DFT results

We ran r2SCAN meta-GGA on TbPdTl [P-62m, no. 189] and found that its electrons per atom (filled shells, Tb 5d) is 2.0, its band centre from the Fermi level (filled shells, Tb 5d) is -2.34 eV, its electrons per atom (filled shells, Pd 4d) is 9.3, its band centre from the Fermi level (filled shells, Pd 4d) is -3.22 eV, its electrons per atom (filled shells, Tl 6s) is 1.3 and its band centre from the Fermi level (filled shells, Tl 6s) is -7.01 eV.
When K3OBr [Pm-3m] is calculated with r2SCAN+rVV10, the electrons per atom (filled shells, K 3p) is 6.0, the band centre from the valence band top (filled shells, K 3p) is -14.03 eV, the electrons per atom (filled shells, O 2p) is 5.4, the band centre from the valence band top (filled shells, O 2p) is -0.52 eV, the electrons per atom (filled shells, Br 4p) is 5.7 and the band centre from the valence band top (filled shells, Br 4p) is -4.15 eV.
When double perovskite Ba2InTaO6 is calculated with r2SCAN meta-GGA, the electrons per atom (filled shells, Ba 5p) is 5.9, the band centre from the valence band top (filled shells, Ba 5p) is -10.43 eV, the electrons per atom (filled shells, In 5s) is 0.5, the band centre from the valence band top (filled shells, In 5s) is -5.34 eV, the electrons per atom (filled shells, In 5p) is 0.8 and the band centre from the valence band top (filled shells, In 5p) is -3.37 eV.
When La12AgIn3 [P4/mmm, no. 123] is calculated with r2SCAN meta-GGA, the electrons per atom (filled shells, In 5s) is 1.2, the band centre from the Fermi level (filled shells, In 5s) is -5.15 eV, the electrons per atom (filled shells, In 5p) is 2.1 and the band centre from the Fermi level (filled shells, In 5p) is -1.18 eV.
We ran r2SCAN+U on MnInO3 [P63cm, no. 185] and found that its electrons per atom (filled shells, Mn 3d) is 4.9, its band centre from the valence band top (filled shells, Mn 3d) is -3.32 eV, its electrons per atom (filled shells, In 5s) is 0.5, its band centre from the valence band top (filled shells, In 5s) is -5.64 eV, its electrons per atom (filled shells, In 5p) is 0.7 and its band centre from the valence band top (filled shells, In 5p) is -4.03 eV.
When calcite CaCO3 is calculated with r2SCAN meta-GGA, the electrons per atom (filled shells, C 2p) is 1.4, the band centre from the valence band top (filled shells, C 2p) is -5.83 eV, the electrons per atom (filled shells, O 2p) is 4.9 and the band centre from the valence band top (filled shells, O 2p) is -2.98 eV.
When InTa2F11 [Ibam, no. 72] is calculated with r2SCAN meta-GGA, the electrons per atom (filled shells, F 2p) is 5.5 and the band centre from the valence band top (filled shells, F 2p) is -4.59 eV.
We ran r2SCAN meta-GGA on Hf5NbRh4 [P4/mmm] and found that its electrons per atom (filled shells, Hf 5d) is 2.9, its band centre from the Fermi level (filled shells, Hf 5d) is -2.83 eV, its electrons per atom (filled shells, Nb 4d) is 4.4, its band centre from the Fermi level (filled shells, Nb 4d) is -1.58 eV, its electrons per atom (filled shells, Rh 4d) is 8.3 and its band centre from the Fermi level (filled shells, Rh 4d) is -3.38 eV.
We ran r2SCAN+rVV10 on Cs4ThNp3Se8 [R-3m, no. 166] and found that its electrons per atom (filled shells, Np 5f) is 4.2, its band centre from the Fermi level (filled shells, Np 5f) is -1.57 eV, its electrons per atom (filled shells, Se 4p) is 4.7 and its band centre from the Fermi level (filled shells, Se 4p) is -3.86 eV.
We ran r2SCAN meta-GGA on Sc2HfRh3Ge3 [Amm2, no. 38] and found that its electrons per atom (filled shells, Ge 4s) is 1.3, its band centre from the Fermi level (filled shells, Ge 4s) is -9.55 eV, its electrons per atom (filled shells, Ge 4p) is 3.1 and its band centre from the Fermi level (filled shells, Ge 4p) is -3.51 eV.
When C6H8CdN10O2 [Fdd2] is calculated with r2SCAN+rVV10, the electrons per atom (filled shells, Cd 4d) is 10, the band centre from the valence band top (filled shells, Cd 4d) is -6.16 eV, the electrons per atom (filled shells, C 2p) is 2.4, the band centre from the valence band top (filled shells, C 2p) is -4.87 eV, the electrons per atom (filled shells, O 2p) is 4.7 and the band centre from the valence band top (filled shells, O 2p) is -2.93 eV.
When Mn3Pd4Ge [I4/mmm, no. 139] is calculated with r2SCAN meta-GGA, the electrons per atom (filled shells, Mn 3d) is 5.4, the band centre from the Fermi level (filled shells, Mn 3d) is -3.54 eV, the electrons per atom (filled shells, Pd 4d) is 9.4, the band centre from the Fermi level (filled shells, Pd 4d) is -3.63 eV, the electrons per atom (filled shells, Ge 4s) is 1.5 and the band centre from the Fermi level (filled shells, Ge 4s) is -9.18 eV.
When Li3Ce2NpS6 [C2/m] is calculated with r2SCAN meta-GGA, the electrons per atom (filled shells, Ce 5d) is 1.8, the electrons per atom (filled shells, Ce 4f) is 1.2, the band centre from the valence band top (filled shells, Ce 4f) is -0.31 eV, the electrons per atom (filled shells, Np 6d) is 1.9, the electrons per atom (filled shells, Np 5f) is 4.2 and the band centre from the valence band top (filled shells, Np 5f) is -0.82 eV.
We ran r2SCAN+U on K3Na3NiF8 [R-3m, no. 166] and found that its electrons per atom (filled shells, K 3p) is 6.0, its band centre from the valence band top (filled shells, K 3p) is -10.99 eV, its electrons per atom (filled shells, Ni 3d) is 8.2, its band centre from the valence band top (filled shells, Ni 3d) is -1.37 eV, its electrons per atom (filled shells, F 2p) is 5.8 and its band centre from the valence band top (filled shells, F 2p) is -1.98 eV.
When ScTiZn6 [P-6m2, no. 187] is calculated with r2SCAN meta-GGA, the electrons per atom (filled shells, Sc 3d) is 2.5, the band centre from the Fermi level (filled shells, Sc 3d) is -1.78 eV, the electrons per atom (filled shells, Ti 3d) is 3.4, the band centre from the Fermi level (filled shells, Ti 3d) is -1.41 eV, the electrons per atom (filled shells, Zn 3d) is 10 and the band centre from the Fermi level (filled shells, Zn 3d) is -7.52 eV.
When ordered Ta0.5Nb1.5InC [P3m1, no. 156] is calculated with r2SCAN meta-GGA, the electrons per atom (filled shells, In 5p) is 2.2, the band centre from the Fermi level (filled shells, In 5p) is -3.44 eV, the electrons per atom (filled shells, C 2p) is 3.2 and the band centre from the Fermi level (filled shells, C 2p) is -4.91 eV.
When BaLaS2F [P4/nmm, no. 129] is calculated with r2SCAN+rVV10, the electrons per atom (filled shells, S 3p) is 4.8, the band centre from the valence band top (filled shells, S 3p) is -1.38 eV, the electrons per atom (filled shells, F 2p) is 5.8 and the band centre from the valence band top (filled shells, F 2p) is -3.23 eV.
When ordered Ba0.5Ca0.5Te [R-3m, no. 166] is calculated with r2SCAN+rVV10, the electrons per atom (filled shells, Ba 5p) is 6.0, the band centre from the valence band top (filled shells, Ba 5p) is -12.77 eV, the electrons per atom (filled shells, Te 5s) is 1.8, the band centre from the valence band top (filled shells, Te 5s) is -9.70 eV, the electrons per atom (filled shells, Te 5p) is 5.4 and the band centre from the valence band top (filled shells, Te 5p) is -1.34 eV.
When Sr2Cu2Si [C2/c, no. 15] is calculated with r2SCAN meta-GGA, the electrons per atom (filled shells, Cu 3d) is 9.8, the band centre from the Fermi level (filled shells, Cu 3d) is -3.26 eV, the electrons per atom (filled shells, Si 3p) is 4.0 and the band centre from the Fermi level (filled shells, Si 3p) is -2.58 eV.
We ran r2SCAN meta-GGA on Nb9Pt4Ga [I4/mcm, no. 140] and found that its electrons per atom (filled shells, Nb 4d) is 4.2, its band centre from the Fermi level (filled shells, Nb 4d) is -2.19 eV, its electrons per atom (filled shells, Pt 5d) is 8.7, its band centre from the Fermi level (filled shells, Pt 5d) is -4.44 eV, its electrons per atom (filled shells, Ga 4s) is 1.0 and its band centre from the Fermi level (filled shells, Ga 4s) is -7.13 eV.
When BaPt3In2 [P6/mmm] is calculated with r2SCAN meta-GGA, the electrons per atom (filled shells, In 5p) is 2.3 and the band centre from the Fermi level (filled shells, In 5p) is -3.66 eV.
When BaSrPbCl6 [P-31c, no. 163] is calculated with r2SCAN+rVV10, the electrons per atom (filled shells, Ba 5p) is 6.0, the band centre from the valence band top (filled shells, Ba 5p) is -10.93 eV, the electrons per atom (filled shells, Pb 6s) is 2.0, the band centre from the valence band top (filled shells, Pb 6s) is -5.50 eV, the electrons per atom (filled shells, Pb 6p) is 1.2 and the electrons per atom (filled shells, Cl 3p) is 5.7.
We ran r2SCAN meta-GGA on LaIrPtAl2 [P4/nmm, no. 129] and found that its electrons per atom (filled shells, Pt 5d) is 9.0, its band centre from the Fermi level (filled shells, Pt 5d) is -3.82 eV, its electrons per atom (filled shells, Al 3p) is 2.1 and its band centre from the Fermi level (filled shells, Al 3p) is -3.37 eV.
We ran r2SCAN meta-GGA on NiRhIn2 [P4/mmm, no. 123] and found that its electrons per atom (filled shells, Ni 3d) is 9.0, its band centre from the Fermi level (filled shells, Ni 3d) is -1.76 eV, its electrons per atom (filled shells, Rh 4d) is 8.5, its band centre from the Fermi level (filled shells, Rh 4d) is -2.46 eV, its electrons per atom (filled shells, In 5s) is 1.0 and its band centre from the Fermi level (filled shells, In 5s) is -6.85 eV.